Simulation summary

At the r²SCAN level, a neutral Al vacancy (next to 2 As and 2 Sb) in In3Al2AsSb4 in Imm2 (30-atom cell) (remark: doubtful: the moment doesn't fit the electron count, so bands are partly filled on this k-mesh) shows a net spin moment of the cell of 1.138 μB and a largest spin moment on one atom of 0.202 μB.

At the r²SCAN level, tetragonal MnIr4 in I4/m (remark: not the ground state) shows a volume of 14 Å³/atom.

According to r²SCAN, the neutral Cu vacancy (V_Cu) (site 2 of 3) in rhombohedral YZr2Cu9 in R-3m (36-atom supercell, referenced to the pure elements) has a formation energy of 1.0 eV.

According to WC, Co on the Mg site (Co_Mg) in trirutile-type MgBi2O6 (1 in every 4 substituted) (remark: doubtful: the moment doesn't fit the electron count, so bands are partly filled on this k-mesh) has a net spin moment of the cell of 3.459 μB and a largest spin moment on one atom of 2.633 μB.

According to r2SCAN+rVV10, the (11-20) face of trigonal Mn2SnF6 in P-31m (11.1 Å thick film) has an electron affinity of 2.4 eV.

According to HSE06, orthorhombic SrHN in Cmcm has a theoretical band gap of 2.4 eV.

At the r²SCAN level, the (0 0 1) face of tetragonal MoSn2O6 in P42/mnm (14.6 Å thick film) shows a surface energy of 0.6 J/m2.

At the HSE06 level, tetragonal SrLa2Bi9 in P4/mmm shows a density of states within about 0.4 eV of the Fermi level of 0.484 states/eV per atom.